DFT results

Within binary-encounter-Bethe (BEB) theory on Hartree-Fock orbitals with an ωB97M-V threshold, gaseous GeH2(CF3) (name: dihydrido(trifluoromethyl)germanium) (remark: not checked against measurements) is found to have an electron-impact TICS at 10 eV of 0.0793 Å², an electron-impact TICS at 12 eV of 0.308 Å², an electron-impact TICS at 15 eV of 0.812 Å², an electron-impact TICS at 20 eV of 1.96 Å², an electron-impact TICS at 30 eV of 4.40 Å² and an electron-impact TICS at 50 eV of 6.80 Å².
The etch step *NbCl + *Cl → NbCl2(g) (the Nb is an adatom, and takes Cl from the terrace) on Cl-covered Nb(110) (3.3 Cl atoms per nm² on the terrace) (1.23 nm² surface cell) was studied in r2SCAN+rVV10 (remark: not checked against measurements; the open-shell product is less sure), where its overall reaction energy to the desorbed products equals 5.36 eV, its energy change on desorption of the gaseous product equals 5.08 eV and its desorption energy of the gas-phase product from its most stable adsorbed configuration found equals 5.25 eV.
An S atom (in C2H5S; bonded to C, and to In of the surface; accepting 2 H bonds from O) of reacted EtSH (split into C2H5S (on In) and H (on O)) on bixbyite-phase In2O3(111) after hydroxylation, with 3.4 OH/nm² in bridging positions (surface concentration Γ = 0.56 nm⁻²) was studied in PBEsol ΔSCF on r2SCAN+rVV10 geometries (remark: its lab check passed, but had no case like this; other products may be lower), where its S 2p3/2 binding energy (referenced to the vacuum level of the adsorbate-free surface, calibrated to one measured line) equals 166.02 eV.
Bis(cyclopentadienyl)ruthenium adsorbed on a full inhibitor layer of ethanol (bound by EtOH → C2H5O* + ½ H2; 4.7 per nm²) on bare Cu(111) (1.48 nm² cell) was studied in rev-vdW-DF2//r2SCAN+rVV10 (remark: not checked against measurements; the inhibitors move aside, over an unknown barrier), where its adsorption energy for molecular (undissociated) adsorption, negative if favourable equals -0.46 eV.